DFT results

## RuAl (#221), migration of the argon interstitial, at the highest saddle for diffusion in three dimensions, Ar next to 2 Al and 4 Ru
r2SCAN meta-GGA results
shortest Ar-Al distance: 2.18 Å
shortest Ar-Ru distance: 2.23 Å
distance of Ar from the nearest ideal Al site: 1.52 Å
length of Ar's hop: 0.94 Å

## CuAl2 (I4/mcm), Ar trapped at a vacancy of Cu, Ar next to 11 Al and 3 Cu, one Al atom moved from its own site to a site of Cu
r2SCAN meta-GGA results
shortest Ar-Al distance: 2.80 Å
shortest Ar-Cu distance: 2.83 Å
distance of Ar from the nearest ideal Al site (a vacated one): 0.45 Å